When the (0 1 0) surface plane of monoclinic lithium metazirconate (C2/c, no. 15) (thickness t = 9.1 Å) is calculated with SevenNet-0 (machine-learned potential), the surface energy is 2.07 J m-2.